DFT results

formula & space group & system & functional & remark & result \\
\hline
(100)-oriented Si slab with a 2×1 reconstruction and every dimer atom singly terminated by Cl & - & one impact of a neutral 5 eV Cl atom, incident along the normal, aimed at a point 0.1 Å from the highest Si atom, on a line that passes 0.75 Å from Cl 1.9 Å above the top and 0.10 Å from Si at the top, slab at 0 K, depths below the host's highest atom, negative above it & r2SCAN molecular dynamics & one trajectory, not a mean & ΔE_pot at 1.3 fs -0.22 eV; ΔE_pot at 13.1 fs -0.25 eV; ΔE_pot at 24.9 fs -0.09 eV; ΔE_pot at 37.4 fs 1.35 eV; ΔE_pot at 44.2 fs 2.29 eV; ΔE_pot at 60 fs 0.58 eV \\
amorphous indium gallium zinc oxide with an atomic ratio of In:Ga:Zn = 5:1:3 & - & In atom (neighbours O at 2.14, 2.20, 2.21, 2.29 and 2.34 Å; H at 1.81 Å; nearest metal Zn at 2.96 Å; 1.81 Å from the defect) at interstitial H (charge -1; as H on metal; nearest metals In at 1.8 Å, In at 2.3 Å, In at 2.4 Å, Zn at 2.7 Å and In at 3.4 Å) & LAK ΔSCF on r2SCAN geometries & not checked against measurements; a learned potential made the glass; usually not the lowest form at this charge; includes a lasting rearrangement of the glass; without the cell's charged background, about 0.2 eV higher per unit of positive charge & XPS chemical shift ΔE_b of the In 3d level relative to its mean in the defect-free film 0.00 eV \\
slab model of the orthorhombic Pca21 ZrO2 (111) surface (free-standing, 5 cation layers) & - & polar axis: c, biaxial strain: -1.5%, adsorbates: none & r2SCAN+rVV10 & this method missed its lab check & expansion (+) or contraction (−) of the 1–2 cation layer spacing relative to bulk (numbering starts at the face the polarization points toward) 0.5 %; expansion (+) or contraction (−) of the 2–3 cation layer spacing relative to bulk (numbering starts at the face the polarization points toward) 0.9 %; expansion (+) or contraction (−) of the 3–4 cation layer spacing relative to bulk (numbering starts at the face the polarization points toward) 0.9 %; expansion (+) or contraction (−) of the 4–5 cation layer spacing relative to bulk (numbering starts at the face the polarization points toward) 0.4 % \\
orthorhombic cobalt boride (CoB) & Pnma, No. 62 & - & r2SCAN+rVV10//rev-vdW-DF2 & not checked against measurements & formation energy from the elements -0.3 eV per atom \\
polar orthorhombic (Pca21) HfO2 with Ce on 6.25% of the cation sites & - & (111) film at -1% biaxial strain, one quasi-random Hf30Ce2O64 cell & HSE06 on r2SCAN+rVV10 geometries & not checked against measurements & calculated bandgap (counting any defect levels) 4.1 eV \\
the reaction Ni(CH3CH(CH3)NCHCHNC(CH3)CH3)(iPr-dad)* → Ni(iPr-dad)* + CH3CH(CH3)NCHCHNC(CH3)CH3* on Ni/Si-terminated NiSi(111) & - & iPr-dad: 1,4-diisopropyl-1,4-diazabutadiene & rev-vdW-DF2 & this method missed its lab check; close to its periodic image, so may depend on the cell's size; the barrier may be far too high, as the path may not begin at the reactant's lowest pose; no saddle was found on the path & energy of the highest point on the proposed path relative to the adsorbed reactant 0.79 eV \\
Y-doped polar orthorhombic Hf0.5Zr0.5O2 (Pca2₁) with Y on 12.5% of cation sites and charge-compensating vacancies on 3.12% of O sites & - & (111)-oriented film, ε = 0% (biaxial), one Hf14Zr14Y4O62 special quasirandom structure, monodomain, x1 along the long cell axis, x3 along P referenced to fluorite & LDA & not checked against measurements & d33,f along the film normal 2.88 pm/V \\
amorphous indium gallium zinc oxide with an atomic ratio of In:Ga:Zn = 1:3:6 & - & O atom (bonded to 4 Zn at 1.90 to 1.98 Å), quenched sample no. 2, free of defects & LAK on r2SCAN geometries & such values missed their lab check; a learned potential made the glass & nuclear quadrupole coupling constant C_Q of ¹⁷O 1.86 MHz \\
(101) surface of α-cristobalite SiO2 with a single-silanol density of 4.9 nm⁻² & - & O atom (in C3H11HfO6Ti; bonded to H and Hf; one of 2 alike) of the adsorbed product of the step Hf-O-H* + Ti(OMe)4 → Hf-O-Ti(OMe)3* + MeOH (earlier: HfCl4 binds at O-H and loses Cl as HCl, then H2O replaces the grafted group's Cl with OH, releasing HCl (three times)), adsorbed at a surface density of 0.61 × 10¹⁴ per cm² & HSE06 ΔSCF on r2SCAN+rVV10 geometries & not checked against measurements; the product may have lower forms & O 1s binding energy shift relative to O bonded to 2 H in gas-phase H2O -2.49 eV \\
Ni(100) surface carrying 4.2 adsorbed nitrogen atoms per nm², with no termination before adsorption & - & simulation cell with a 0.96 nm² cross-section parallel to the surface & r2SCAN+rVV10 & from a provisional projection; its electronic state is in doubt & bond-averaged N-Ni ICOHP for added N atoms with Ni coordination number 4 -3.38 eV; mean ICOBI per N–Ni bond, added N with 4 Ni neighbours 0.47 \\
an isolated pair of neutral Cl and Bi atoms & - & lowest electronic state found, spin-unrestricted & scalar-relativistic r2SCAN & - & spin-squared expectation value ⟨S²⟩ at 0.3 Å 0.00; spin-squared expectation value ⟨S²⟩ at 0.35 Å 0.00; spin-squared expectation value ⟨S²⟩ at 0.4 Å 0.00; spin-squared expectation value ⟨S²⟩ at 0.45 Å 0.00; spin-squared expectation value ⟨S²⟩ at 0.5 Å 6.01; spin-squared expectation value ⟨S²⟩ at 0.6 Å 2.42 \\
(-111)-oriented monoclinic HfO2 after surface hydroxylation (2.3 × 10¹⁴ terminal and 2.3 × 10¹⁴ bridging OH groups/cm²) & - & surface Hf atom (bonded to 7 O; 1.9 Å below the adsorbate-free surface's top heavy atom) beside reacted ClF3 (split into ClF2 (on Hf) and F (on Hf)), adsorbed at a surface density of 0.76 × 10¹⁴ per cm² & r2SCAN on r2SCAN+rVV10 geometries & other products may be lower & Bader atomic charge q(Hf) in the electronic ground state 2.64 e; atoms-in-molecules (AIM) charge on Hf with the core vacancy present and its charge counted 2.79 e \\
a 6-atom Ti cluster on Mo(110) & - & unreacted with the surface & r2SCAN+rVV10 & this method missed its lab check & energy of the heaped or upright form less the flat-lying form 1.88 eV \\
TiO2:Ge (rutile, 1 Ge_Ti in 8 f.u.) & - & single-domain (001) film, +2% epitaxial strain, P-1 phase, parent rutile axes a ≤ b, T = 0 K, fixed strain & r2SCAN+rVV10 with PBEsol's Born charges and ε∞ & this method missed its lab check; functionals disagree on whether it's polar; undoped rutile TiO2 comes out much too soft & effective dielectric constant perpendicular to the film plane over a ±1 MV/cm field range 163; change in out-of-plane polarization from 0 to 1 MV/cm 14.32 μC cm⁻²; ESD (1 MV/cm, field normal to film) 6.67 J/cm³ \\
Al(100) surface carrying 12.6 adsorbed fluorine atoms per nm², with no termination before adsorption & - & simulation cell with a 1.27 nm² cross-section parallel to the surface & rev-vdW-DF2//r2SCAN+rVV10 & a rebuilt layer, which a real surface needn't reach; r2SCAN+rVV10 missed its lab check on level shifts & Φ 4.24 eV; ΔΦ relative to the unmodified surface -0.20 eV \\
polar orthorhombic (Pca21) ZrO2 with La on 3.12% of the cation sites and Ta on 3.12% of the cation sites & - & stress-free, one quasi-random Zr30LaTaO64 cell, uniform polarization reversal through the tetragonal structure & HSE06 on r2SCAN+rVV10 geometries & not checked against measurements & ferroelectric switching barrier 37.4 meV per formula unit \\